Simulation summary

Q: What does r2SCAN give for rhombohedral Hf2Zr2N3 (space group R3m, No. 160) (+0.8% uniaxial strain along [0001])?
A: The mean transverse strain is -0.196 %.

Task: estimate the r2SCAN result for Hf2InC MAX phase (space group P63/mmc) (-3% uniaxial strain along [1-100]).
Answer: mean transverse strain 0.619 %

Q: What does PBEsol give for UCoAl4 (space group P-62m) (+1% uniaxial strain along [0001])?
A: The mean transverse strain is -0.280 %.

Q: What does r2SCAN give for tetragonal CoPtSi (space group P4/nmm, No. 129) (-0.75% uniaxial strain along [001])?
A: The mean transverse strain is 0.294 %.

Q: What does r2SCAN give for Ru2RhNi2Ga5 (space group R-3m) (-1% uniaxial strain along [0001])?
A: The mean transverse strain is 0.288 %.

Q: What does HSE06 give for tetragonal CaAgTeF (space group P4/nmm, No. 129) (+1% uniaxial strain along [001])?
A: The mean transverse strain is -0.297 %.

Task: estimate the r2SCAN result for YIr2In (space group P63/mmc) (+3% uniaxial strain along [1-100]).
Answer: mean transverse strain -1.171 %

Q: What does r2SCAN give for rhombohedral Co3Al2 (space group R-3m, No. 166) (-0.8% uniaxial strain along [0001])?
A: The mean transverse strain is 0.093 %.